Computed values

| crystal | symmetry | case | functional | work function Φ [eV] |
|---|---|---|---|---|
| Ca$_{3}$CuN$_{2}$O(110) slab | P4/mmm, No. 123 | thickness t = 12.3 Å | HISS | 3.44 |
| HfTi$_{2}$Si$_{2}$(100) slab | P4/mbm, No. 127 | thickness t = 6.9 Å | MGGAC | 4.10 |
| KZrTe$_{2}$(11$\bar{2}$0) slab | R3m, No. 160 | thickness t = 8.1 Å | DFT (PBEsol) | 3.45 |
| Co2PdNi3 | C2/m | (010) surface, 11.4 Å film | HSE06 hybrid DFT | 3.95 |
| TiPd2Au4 | C2/m | (100) surface, 4.5 Å film | r2SCAN meta-GGA | 4.99 |
| VWMoGe$_{6}$(100) slab | Fmm2, No. 42 | thickness t = 9.3 Å | DFT (PBEsol) | 4.37 |
| Y2TeS | R3m | (11-20) surface, 5.9 Å film | r2SCAN+rVV10 | 3.16 |
| IrRhZn$_{4}$Si$_{2}$(11$\bar{2}$0) slab | P$\bar{6}$m2, No. 187 | thickness t = 4.0 Å | r2SCAN+SOC | 4.71 |